First-principles data

Crystal; Space group; System; Theory; Remark; Result; experiment
tantalum niobium germanide TaNb2Ge2; P4/mbm, No. 127; (100)-oriented surface, 6.8 Å film; HSEsol; doubtful: it includes the strain energy of another functional's geometry; surface energy γ 2.61 J/m2; -
Rh3Cu4; I4/mmm; -; MACE-MPA-0 (machine-learned potential); -; atomic volume 13.1 Å^3/atom; -
BeTe; P42/mnm; I substituting for Te, 1 in 16; HSE06 hybrid DFT; -; "calculated widest band gap in the vicinity of the Fermi level 2.592 eV; calculated HOMO-LUMO gap 0.000 eV"; undoped BeTe (zinc blende, F-43m): band gap = 2.8 eV (300 K, indirect, optical reflection)
cerium cobalt carbide CeCoC2; Cc, No. 9; -; r2SCAN+rVV10; -; density of electronic states g(E) within roughly 0.2 eV on either side of the Fermi level 1.442 states/eV per atom; -
calcium lanthanum titanium oxide Ca3LaTi4O12; Pm, No. 6; substitutional Hf impurity at the Ti site (site 2 of 2), 1 in 8; r2SCAN meta-GGA; doubtful: two programs disagree under PBEsol; substitution energy E_sub -0.57 eV; -
palladium copper antimonide Pd5Cu2Sb; Fmmm, No. 69; neutral Pd vacancy (site 1 of 3), 32-atom cell; DFT (PBEsol); -; density of electronic states g(E) within roughly 0.4 eV on either side of the Fermi level 0.561 states/eV per atom; -
Pd-Pt-Sn compound PdPt3Sn8; Pm-3m, No. 221; -; DFT (PBEsol); -; atomic volume 22.5 Å^3/atom; -
La-Y-Ni-Cu compound LaYNiCu; F-43m, No. 216; (110)-oriented surface, 9.8 Å film; DFT-LDA; -; work function 3.05 eV; -
samarium niobate; C2/c, No. 15; -; PBEsol+SOC; -; "highest spin moment of any atom 4.908 μB; largest orbital moment magnitude on any atom 2.086 μB"; -
yttrium palladium antimonide YPd2Sb; P63/mmc, No. 194; -; HSE06 hybrid DFT; -; density of electronic states g(E) within roughly 0.4 eV on either side of the Fermi level 0.444 states/eV per atom; -
H8CdCuO4Cl4; P-1, No. 2; -; DFT-LDA; -; highest spin moment of any atom 0.538 μB; -
(11-20) ordered Ba0.5Sr0.5O surface; P-6m2, No. 187; 3.6 Å film; HSE06 hybrid DFT; -; calculated band-gap energy 1.64 eV; -
aluminum; P31m, No. 157; Hg on a lattice site (site 1 of 4), 1 in 54; HSE06 hybrid DFT; -; substitution energy E_sub 0.50 eV; -
SnSi4CGe4; I-4m2, No. 119; -; GFN1-xTB (tight binding); -; density of electronic states g(E) within roughly 0.4 eV on either side of the Fermi level 0.094 states/eV per atom; -
Fe-Zn-Al compound Fe3ZnAl4; P4/mmm, No. 123; -; OFR2; doubtful; "density of electronic states g(E) within roughly 0.4 eV on either side of the Fermi level 0.643 states/eV per atom; electron spin polarization in an energy window around EF 4.73 %; highest spin moment of any atom 2.076 μB"; -
cubic niobium carbide; -; substitutional Fe impurity at the Nb site, 1 in 27; DFT (PBEsol); doubtful; "total spin magnetic moment of the cell 3.26 μB; highest spin moment of any atom 2.583 μB"; -
(100) RuPS surface; P21/c, No. 14; 16.0 Å film; r2SCAN meta-GGA; -; calculated smallest valence-to-conduction band gap at the same k-point 0.670 eV; -
Ag-Zn-Ga compound Ag4Zn2Ga5; C2/m, No. 12; -; DFT (PBEsol); without LO-TO splitting; top zone-centre optical mode 196 cm^-1; -
jimboite (Mn3B2O6); -; -; vdW-DF2; not the ground state; "calculated widest band gap in the vicinity of the Fermi level 0.641 eV; calculated HOMO-LUMO gap 0.641 eV"; -
(110) LaCN2F surface; P21/m, No. 11; 6.3 Å film; r2SCAN meta-GGA; doubtful: the cells may differ in a second way, such as a distortion that only some of them made, so their differences needn't come from the stated change; electron affinity 1.76 eV; -
Nb-Al compound Nb8Al; Fmmm, No. 69; substitutional Zr impurity at the Nb site (next to 2 Al and 12 Nb), 12.5% Zr; LDA (VWN); -; density of electronic states g(E) within roughly 0.4 eV on either side of the Fermi level 1.125 states/eV per atom; -
lanthanum tantalum germanide LaTaGe; P4/nmm, No. 129; -; DFT (PBEsol); -; density of electronic states g(E) within roughly 0.2 eV on either side of the Fermi level 0.699 states/eV per atom; -
Zr3SeTe5; P3m1; -; rVV10; -; density of electronic states g(E) within roughly 0.4 eV on either side of the Fermi level 0.314 states/eV per atom; -
1T-platinum diselenide; P-3m1, No. 164; -; DFT-LDA; -; density of electronic states g(E) within roughly 0.4 eV on either side of the Fermi level 0.259 states/eV per atom; -